Crystal	Space group	Case	Method	Density of states within about 0.4 eV of the Fermi level [states/eV per atom]
scandium titanium tin oxide Sc<sub>2</sub>Ti<sub>2</sub>Sn<sub>2</sub>O	I4/mmm, No. 139	fluorine-on-oxygen substitution (FO), substituted fraction x = 1/5	DFT-r2SCAN	0.858